Simulation summary

Formula  Symmetry  Functional  Remark  net magnetization [μB/atom]
As₃RbZn₄  R3̄m  r2SCAN+rVV10  -  0.0
GeK₄P₄S₁₂  C2/c  r2SCAN+rVV10  -  0.0
InLi₂Pb  P4/mmm  GGA-PBEsol  -  0.0
Be₂F₃O₃V  C2  r²SCAN  -  0.0
Ru2TaSn  I4/mmm  r²SCAN  the magnetic order is undecided  0.0
I₂O₂Pb₂Zn  C2/m  r2SCAN+rVV10  -  0.0
RbTa(PO4)2  R-3  r²SCAN  -  0.0
BaO₂Sr  Pmmn  r²SCAN  -  0.0
α-cristobalite GeO2  P41212  r²SCAN  -  0.0
BrInSe₂Sn₂  P3m1  r2SCAN+rVV10  -  0.0
Cs2LiPS4  Cmc21  r²SCAN  -  0.0
F₃HgRb  P2₁/m  r²SCAN  -  0.0